{"formula": "gaseous VCl3(OiPr)", "xc": "PBE0-D3(BJ)", "shortest center-to-ligand V-Cl distance [Å]": 2.140, "longest V-Cl bond length, centre to ligand [Å]": 2.158, "R(V-O), central atom-ligand [Å]": 1.705, "q(V) of the central atom, IAO [e]": 1.26, "net Bader charge on the V center [e]": 1.96}